| crystal | space group | functional | result |
|---|---|---|---|
| tetragonal spinel CuCr2O4 | - | r2SCAN+U | noncollinear (NCL) energy gain ΔE vs. the lowest collinear (CL) state 5.7 meV per magnetic atom; noncollinear stabilization energy with the crystal structure held fixed 4.2 meV per magnetic atom; energy gain of noncoplanar order over the lowest coplanar or collinear state 0.0 meV per magnetic atom; stabilisation energy of the lowest-energy order found (collinear or non-collinear) with respect to the candidate's own magnetic order 5.7 meV per magnetic atom; angle between moments on the nearest non-collinearly aligned neighbours 112 degrees; m_net per magnetic atom (spins free to rotate) 0.79 μB |
| HfPd6Sn | Fm-3m | r2SCAN | V/N 16 Å³ per atom |
| tetragonal silver iron iodide (Ag2FeI4) | I-42m, #121 | r2SCAN | maximum local magnetic moment 3.45 μB; saturation magnetic polarisation Js 0.00 T; energy advantage of parallel spin alignment over the best alternative arrangement -3 meV per magnetic atom |
| ScAl2CON | P3m1 | rev-vdW-DF2 | theoretical density 3.37 g/cm³; formation energy with respect to competing phases 182 meV per atom |